DFT results

## hexagonal 2H-MoS2 (P63/mmc) with S sites 1% occupied by O (3.7×10²⁰ dopants/cm³), layered bulk crystal, periodic neutral dopants, pristine r2SCAN+rVV10 cell, no SOC
LAK on r2SCAN+rVV10 geometries results
remark: not checked against measurements
EC,K − E_CBM (undoped host): 0.039 eV
doped-minus-undoped energy of the conduction valley at K relative to the conduction band edge: -0.033 eV

## hexagonal 2H-MoTe2 (P63/mmc) with Mo sites 3.12% occupied by V (4.1×10²⁰ dopants/cm³), layered bulk crystal, periodic neutral dopants, pristine r2SCAN+rVV10 cell, no SOC
LAK on r2SCAN+rVV10 geometries results
remark: not checked against measurements
EC,K − E_CBM (undoped host): 0.171 eV
doped-minus-undoped energy of the conduction valley at K relative to the conduction band edge: -0.005 eV
depth of the K valence valley below the VBM, undoped host: 0.025 eV
change upon doping in how far the K valence valley lies below the VBM: -0.015 eV

## 2H-MoTe2 (P63/mmc) with I on 2.08% of the Te sites (5.4×10²⁰ cm⁻³), bulk layered crystal, periodic array of neutral dopants, at the undoped r2SCAN+rVV10 lattice, no spin-orbit coupling
r2SCAN on r2SCAN+rVV10 geometries results
remark: not checked against measurements
EC,K − E_CBM (undoped host): 0.139 eV
doped-minus-undoped energy of the conduction valley at K relative to the conduction band edge: 0.031 eV
depth of the K valence valley below the VBM, undoped host: 0.071 eV
change upon doping in how far the K valence valley lies below the VBM: -0.006 eV